DFT results

[r²SCAN] orthorhombic SiTi in No. 62, Ge on the Ti site: partial charge on germanium from Bader analysis = -0.17 e, Ge magnetic moment = 0 μB, relaxation volume = 6.2 Å^3, minimum Ge-Si distance = 2.37 Å, minimum Ge-Ti distance = 2.87 Å
[r²SCAN] cubic O₃Y₂, complex formed by Ge on the Y site and Ge on the Y site, charge -2, on the Y site with 6 O at 2.25 to 2.33 Å and the Y site with 6 O at 2.28 Å, atom: Ge with 3 O at 1.86 to 2.10 Å, part of the defect: net Bader charge on Ge in the ground state = 1.26 e
[r²SCAN] beta-Ga₂O₃, complex formed by F on the O site and Ge on the Ga site, charge 0, on the O site with 3 Ga at 1.84 to 1.94 Å and the Ga site with 4 O at 1.84 to 1.87 Å, atom: Ge with 3 O at 1.84 to 1.91 Å and 1 Ga at 2.60 Å, part of the defect: net Bader charge on Ge in the ground state = 1.49 e
[r²SCAN] wurtzite GaN, complex formed by Ge on the Ga site and Zn on the Ga site, charge 0, atom: Ge with 4 N at 1.85 to 1.89 Å, part of the defect: net Bader charge on Ge in the ground state = 2.03 e
[r²SCAN] an extra Ge atom in amorphous Ru80P20, relaxed from the largest voids, mean over sites (remark: a learned potential made the glass): q_Bader(Ge) at the lowest-barrier saddle point = 0.34 e, volume of the Bader basin of Ge at the easiest hop's saddle = 12.5 Å^3, magnetic moment of Ge at the easiest hop's saddle = 0 μB, d_min(Ge–X), X = any atom, at the lowest-energy-barrier saddle point = 2.34 Å